{"formula": "Zn₂MgS₃", "sg": "Imm2, no. 44", "xc": "PET-OMAD-S (machine-learned potential)", "orientation-averaged phonon thermal conductivity at room temperature [W/(m K)]": 15.91, "mean phonon thermal conductivity κ_ph at room temperature, excluding phonon-isotope scattering [W/(m K)]": 16.44}
{"formula": "SbSeCl", "sg": "P3m1, no. 156", "xc": "r²SCAN+D3(BJ)", "volume per atom [Å3/atom]": 28}
{"formula": "In₃Ni₃Rh₃ScY₂", "sg": "Imm2, no. 44", "xc": "LDA", "remark": "doubtful: it includes the strain energy of another functional's geometry", "ΔE_mix vs. F4̄3m ScRhNiIn and F4̄3m YRhNiIn [meV atom⁻¹]": 1.010}
{"formula": "AgCuTi₄Zr₆", "sg": "I4/mmm, no. 139", "xc": "optB86b-vdW", "remark": "doubtful: it includes the strain energy of another functional's geometry", "ΔH_f [eV/atom]": 0.0}
{"formula": "InAl₃S₄Se₂", "sg": "Cm, no. 8", "xc": "SevenNet-0 (machine-learned potential)", "ΔH_f [eV/atom]": -0.9}
{"formula": "NaGeSb", "sg": "P6₃mc, no. 186", "case": "+2% biaxial strain in the (0001) plane", "xc": "HSE06", "calculated lowest direct bandgap [eV]": 0.515, "strain energy E_s [meV atom⁻¹]": 5.737, "mean biaxial stress (tension positive) [GPa]": 1.576}
{"formula": "Sn₂Sc₂Y₂N", "sg": "I4/mmm, no. 139", "xc": "BEEF-vdW", "volume per atom [Å3/atom]": 22}
{"formula": "ZnAgPt₂", "sg": "Pmm2, no. 25", "xc": "WC", "remark": "doubtful: it includes the strain energy of another functional's geometry", "ΔH_f [eV/atom]": -0.2}